Computed values

According to r2SCAN with HSE06 band edges, a W$_{i}$ center in rhombohedral aluminum trifluoride (Δμ$_{i}$ = 0 for all elements, relative to the elemental phases) (remark: a lower state may be missing; an unsure finite-size correction; not checked against measurements) has a formation energy with Fermi level in mid gap of 7.44 eV and a most stable charge with Fermi level in mid gap of 2 e.
According to scalar-relativistic r2SCAN, a neutral Mg atom interacting with a neutral Ti atom in vacuum (lowest-lying state found, unrestricted orbitals) (remark: spin-contaminated, so the true ground state's may differ) has a net number of unpaired spins (1.3 Å apart) of 4, a net number of unpaired spins (1.4 Å apart) of 4 and a net number of unpaired spins (1.8 Å apart) of 4.
According to DFT-LDA, antipolar orthorhombic (Pbca) ZrO2 with Gd on 18.8% of the cation sites and compensating vacancies on 4.69% of the O sites (stress-free, one quasi-random Zr26Gd6O61 cell) (remark: not checked against measurements; the polar phase is strongly distorted; a more distorted form of the stress-free polar phase is lower; the antipolar phase is strongly distorted; a more distorted form of the stress-free antipolar phase is lower) has an energy relative to the polar Pca21 phase of -13.6 meV per formula unit.
According to r2SCAN with semicore states, a Zn atom (bonded to 4 O at 1.99 to 2.04 Å) in amorphous In-Zn oxide (In:Zn = 1:1) (defect-free, quenched sample 2) (remark: such values missed their lab check; a learned potential made the glass) has a quadrupole coupling C_Q of ⁶⁷Zn of 16.2 MHz.
At the harmonic transition-state theory on RPBE//rev-vdW-DF2 level, the surface reaction SiHCH$_{3}$_ads → CH$_{3}$_ads + SiH_ads over Co(0001) shows a log10 of the forward rate constant in s⁻¹ (200 °C) of -1.9, a log10 of the forward rate constant in s⁻¹ (300 °C) of 0.6, a log10 of the forward rate constant in s⁻¹ (400 °C) of 2.3 and a log10 of the backward rate constant in s⁻¹ (300 °C, per site at unit coverages) of 7.9.
According to r2SCAN meta-GGA, a C$_{i}$ center in tetragonal tantalum trialuminide (I4/mmm) (Al3Ti-type structure) (remark: not checked against measurements) has a formation energy relative to that of C's most stable site (extreme Al-rich limit, where a native defect costs no energy) of 0.00 eV, a formation energy relative to that of C's most stable site (extreme Ta-rich limit, where a native defect costs no energy) of 0.00 eV and a formation energy relative to that of C's most stable site (chemical potentials midway between their two extremes) of 0.00 eV.
According to rev-vdW-DF2//r2SCAN+rVV10, the reaction SiH4(g) → SiH3* + H* (dissociative adsorption; SiH3 goes to the Al atom and H to the N atom) at two top atoms that surface each other across a trough (bare Al and bare N) on clean AlN(10-10) surface (1.23 nm² simulation cell) (remark: r2SCAN+rVV10 missed its lab check on barriers) has an activation barrier (from the adsorbed state) of 0.51 eV, a transition-state energy (relative to the separated reactants) of 0.04 eV and a reverse barrier of 1.50 eV.
At the scalar-relativistic LDA level, a neutral Cu atom interacting with a neutral W atom in vacuum (lowest electronic state found, relative to the separated-atom limit) (remark: not checked against measurements; lacks spin-orbit coupling, which matters here) shows an interaction energy (1.6 Å apart) of 5.471 eV, an interaction energy (1.8 Å apart) of 0.079 eV, an interaction energy (2 Å apart) of -2.061 eV and an interaction energy (2.2 Å apart) of -2.750 eV.
At the r2SCAN meta-GGA level, a N3≡Ga• dangling bond near the Al$_{2}$O$_{3}$/Al$_{0.25}$Ga$_{0.75}$N(0001) interface (0.9 Å into the Al0.25Ga0.75N from interface 1, the Ga face, (0001), of Al0.25Ga0.75N against Al2O3, total charge 0, reaction: Ga-H + H′2 → Ga-H′ + HH′) (remark: one path at one site in one model; not checked against measurements) shows a forward barrier of 1.11 eV, a reverse barrier of 1.47 eV and a reaction energy (final less initial state) of -0.36 eV.
According to HSE06-D3(BJ)//r2SCAN+rVV10, the reaction O-[C3H9Si]* + HfCp(NMe2)3 → O-Hf(C5H5)(NMe2)2* + [C3H9Si]NMe2 (HfCp(NMe2)3 = (cyclopentadienyl)tris(dimethylamido)hafnium) at a full inhibitor layer of (dimethylamino)trimethylsilane (bound by SiMe3(NMe2) + H* → SiC3H9* + C2H7N; 2.5 per nm²) on a-HfO$_{2}$ (6.7 OH/nm²) (1.19 nm² periodic slab model) (remark: not checked against measurements; one patch of a glass that a learned potential made; other bonds change too; the separated products may be too high) has a reaction energy (from the separated reactants to the separated products) of -0.19 eV.
At the r2SCAN ΔSCF level, a Ti atom (bonded to 1 O at 1.95 Å, 4 N at 2.04 to 2.26 Å and 1 C at 2.08 Å; bonded to the added C; in the electrode's outer plane) at C on N's site (in the electrode's outer plane) in a stack of monoclinic HfO$_{2}$(010) slab contacted on both sides by TiN(001), with a surplus of 3.7 O atoms nm⁻² (remark: atoms' shifts narrowly missed their lab check; one small model of the interface) shows a core-level Ti 2p binding-energy shift (relative to the same atom without the defect) of -0.11 eV.
At the r2SCAN ΔSCF on r2SCAN+rVV10 geometries level, a surface Si atom (bonded to 4 O, and to N of the adsorbate; 1.4 Å below the adsorbate-free surface's top heavy atom) beside intact adsorbed trimethyl(pyrrolidino)silane on dehydrated a-SiO$_{2}$ surface carrying free OH groups (1.4 per nm²) alongside strained, exposed Si atoms (adsorbate coverage of 0.69 per nm²) (remark: its lab check passed, but had no case like this; one small patch, and a learned potential made the glass; the surface is metastable, as it has a lower form) shows a core-level Si 2p3/2 binding energy (from the vacuum level of the adsorbate-free surface, calibrated to one measured line) of 109.08 eV, a core-level Si 2p3/2 binding-energy shift (relative to the substrate's own line) of 0.26 eV, an initial-state part of the Si 2p3/2 shift (relative to the substrate's own line) of 0.71 eV and a final-state (screening) part of the Si 2p3/2 shift (relative to the substrate's own line) of -0.45 eV.
According to a collision-limit estimate on PBE0-D3(BJ) with Lindemann falloff, the gas-phase reaction SiCl3I → SiCl3 + I (remark: not checked against measurements) has a log10 of an upper bound on the rate constant in s⁻¹ (300 °C, in 100 Pa of N2) of -11.2.
According to RPBE on rescaled r2SCAN geometries, a free-standing 1.33 nm thick (100) film of Rh (Fm-3m) (7 atomic layers, 300 K, current along [011]) (remark: not checked against measurements) has a ballistic conductance per width of 29.4 G₀/nm, a ballistic conductance per cross-sectional area of 1.69 ×10¹⁵ S/m², a ratio to the bulk's ballistic conductance per area of 0.747 and a ratio to the bulk's conductivity (at the same constant relaxation time) of 0.594.
At the LAK + Landauer transport level, the C54 TiSi$_{2}$ (011) twin boundary with Al substituting for Ti (3.53 solutes/nm², a < b < c setting) (remark: the same calculation in r2SCAN missed its lab check on pure metals' clean boundaries; may not be converged) shows a specific resistance added to the clean boundary's of 1.11 fΩ m², a specific resistance of 1.93 fΩ m², a mean electron reflection probability of 54.3 % and a Landauer conductance per area of 0.2816 ×10¹⁵ S/m².
At the HISS level, a •Si≡C3 center with Cl added close to the SiO$_{2}$/4H-SiC{0001} interface (in the 4H-SiC, 0.8 Å away from interface 1 with SiO$_{2}$, Si face (0001)) (remark: one site in one model; the site was built around H, so may be tight; a lower structure may be missing; not checked against measurements) shows a passivation reaction energy (negative if exothermic) exchanging atoms with Cl2 molecules (Fermi level at mid-gap of 4H-SiC) of -1.56 eV and a passivation reaction energy (negative if exothermic) from HCl, releasing 1/2 H2 (Fermi level at mid-gap of 4H-SiC) of -0.54 eV.
According to r2SCAN with half a core hole, an O atom (neighbours Zn at 1.91 Å (which has 4 O), In at 2.10 Å (5 O), Zn at 2.10 Å (4 O), In at 2.22 Å (5 O)) in amorphous InGaZnO4 of low density (5.24 g/cm³) (defect-free, quenched sample 4, 1 eV broadening, energy scale calibrated to ZnO's measured peak) (remark: not checked against measurements; a learned potential made the glass) has a peak cross-section of the O K-edge absorption (1st of 3 peaks) of 0.94 Mb, a peak cross-section of the O K-edge absorption (2nd of 3 peaks) of 1.01 Mb and a peak cross-section of the O K-edge absorption (3rd of 3 peaks) of 0.50 Mb.
At the LAK on r2SCAN geometries level, R3m-structured InGaZnO$_{4}$ with 7.7×10²⁰ Sn atoms per cubic centimeter in place of 6.25% of its Ga atoms (gallium and zinc occupying different crystal layers, neutral dopant superlattice, r2SCAN cell parameters of the undoped host, SOC excluded) (remark: not checked against measurements) shows a Fermi level above the conduction band edge (undoped host with as many electrons in rigid bands) of 0.971 eV and a density of states at the Fermi level (undoped host with as many electrons in rigid bands) of 1.5e+21 per eV per cm³.
According to DFT (PBEsol), the Ruddlesden–Popper (RP) compound Sr$_{2}$HfO$_{4}$ (SG P42/ncm, stress = 0, ideal RP axes a ≤ b) (remark: the same calculation in PBEsol on the r2SCAN+rVV10 structure missed its lab check) has an optical permittivity along a of 4.09, an optical permittivity along b of 4.09 and an optical permittivity along c of 4.07.
According to r2SCAN meta-GGA, an O$_{i}$ center in cubic AlMo$_{3}$ (Pm-3n) (another low-lying interstitial site, oxygen adjacent to 1 aluminum and 2 molybdenum atoms, 1.41 Å from the nearest aluminum position in the perfect crystal) has a shortest O-Al distance of 1.74 Å and a shortest O-Mo distance of 1.98 Å.
At the r2SCAN+rVV10 level, single In atom on freestanding 1T-PtSe$_{2}$ monolayer with one Se vacancy in the top Se layer (at the saddle point for penetration through the sheet) (remark: the highest hop lies on one face, not in the crossing) shows a deformation energy of the sheet of 2.76 eV.
At the transition-state theory on r2SCAN+rVV10 level, the reaction O-H* + MoO2Cl2 → O-MoO2Cl* + HCl on a-TiO$_{2}$ (4.1 OH/nm²) (A = 1.46 nm², P = 10 Pa) (remark: this method missed its lab check on sticking probabilities; a higher saddle may lie on the way; one patch of a glass that a learned potential made) shows a Arrhenius activation energy of the reaction from the adsorbed state (250 °C) of 0.39 eV, a log10 of the prefactor of the reaction from the adsorbed state in s⁻¹ (250 °C) of 13.5, a log10 of the rate constant of the reaction from the adsorbed state in s⁻¹ (250 °C) of 9.8, a log10 of the reverse rate constant in s⁻¹ (250 °C) of 10.9 and a log10 of the reaction probability per collision (250 °C) of 0.0.
At the PBE0-D3(BJ) level, the gas-phase reaction Ru(Me-amd)2(CO)2 → Ru(Me-amd)2(CO) + CO (Me-amd: N,N'-dimethylacetamidinate) (remark: the same calculation in ωB97M-V missed its lab check) shows a reaction enthalpy at 298 K of 186.7 kJ/mol and a reaction entropy at 298 K and 1 bar of 176 J/(mol K).
At the DD-RSH-CAM level, Ni on C's site in 4H-SiC (P63mc) (on the 2a site with 4 Si neighbours at a mean 1.89 Å) (remark: less sure for a partly filled d or f shell; a charge may not be stable; this method missed its lab check) shows a transition level above valence band (-1/-2) of 3.28 eV and a transition level below conduction band (-1/-2) of 0.06 eV.
At the optB88-vdW on rev-vdW-DF2 geometries level, an ordered monolayer of the carboxylic acid C11H5F17O2 (R-COOH → RCOO* + H*, R = 1H,1H,2H,2H-perfluorodecyl, H* on a surface anion) on bare (001) surface of the monoclinic polymorph of WO$_{3}$ (coverage 1.84 molecules nm⁻², 1 per surface cell) (remark: not checked against measurements; protons moved, so the layer isn't quite the equation's product) shows a reaction energy per molecule (from the uncoated surface and the gas, negative if favourable) of -2.51 eV.
At the transition-state theory on r2SCAN+rVV10 level, HfCl4 adsorbed on a full inhibitor layer of (dimethylamino)dimethyl(octyl)silane (bound by SiMe2(nOct)(NMe2) → SiC11H26N* + CH3*; 1.3 per nm²), less one molecule per cell, on bare W(110) (1.48 nm² cell, gas at 10 Pa) (remark: not checked against measurements; with estimated vibrations) shows a log10 of the equilibrium fractional coverage by the intact molecule, ignoring reactions (250 °C) of 0.0.
According to ωB97M-V//PBE0-D3(BJ), the gas-phase reaction IrF3 + NH3 → IrF2(NH2) + HF (remark: not checked against measurements; a ground state's spin is unsure) has a reaction enthalpy at 298 K of -67.3 kJ/mol, a Gibbs energy of reaction at 298 K and 1 bar of -59 kJ/mol, a Gibbs energy of reaction at 500 K and 1 bar of -54 kJ/mol and a Gibbs energy of reaction at 700 K and 1 bar of -50 kJ/mol.
At the r2SCAN molecular dynamics level, the recoil ejection of Br from the surface of Si(111) with singly terminated top-layer atoms (2.6 per nm² carrying Br instead of H, any others keeping H) (single trajectory, topmost Br bonded to 1 surface Si atom and given 4.817 eV of kinetic energy along the outward normal, 1.15 nm² supercell, T = 0 K) shows a rise of the Br (at 16.19 fs) of 0.53 Å, a rise of the Br (at 33.79 fs) of 1.03 Å, a rise of the Br (at 55.79 fs) of 1.54 Å, a rise of the Br (at 82.19 fs) of 2.02 Å and a rise of the Br (at 117.39 fs) of 2.51 Å.
According to harmonic transition-state theory on rev-vdW-DF2, the elementary step MoF$_{5}$* + * → MoF$_{4}$* + F* on Mo(111) (remark: this method missed its lab check on barriers; it probably has a faster way to split; no saddle, as the path falls straight to the products; a reactant or product has no intact minimum; further bonds break past the saddle) has a log10 of the reaction probability per collision from the gas (300 °C) of 0.0.
According to r2SCAN ΔSCF on r2SCAN+rVV10 geometries, a C atom (bonded to 3 H and N; C-N 1.48 Å; one of 5 alike) of intact adsorbed Al(NMe2)3 on bare NiAl (110) substrate (adsorbate coverage of 1.08 per nm²) (remark: its lab check passed, but had no case like this) has a core-level C 1s binding energy (from the Fermi level, calibrated to one measured line) of 285.38 eV.
According to B3LYP-D4/C-PCM with no outer waters, the water-solvated [WF$_{5}$(H$_{2}$O)] complex (six-coordinate octahedral, total spin 1/2) has a highest harmonic wavenumber of 3761 cm-1.
At the rev-vdW-DF2 level, the surface reaction CHCHC_ads → CHC_ads + CH_ads over Ni(111) (remark: not checked against measurements) shows a reaction energy (each species adsorbed separately) of -0.06 eV.